Simulation summary

## O at the Σ11 (332)[1-10] symmetric tilt grain boundary in bcc Mo, 1.07 solute atoms per nm²
r2SCAN results
remark: this method missed its lab check
strongest-binding-site segregation energy, relative to the most stable site in bulk Mo (negative if bound): -2.60 eV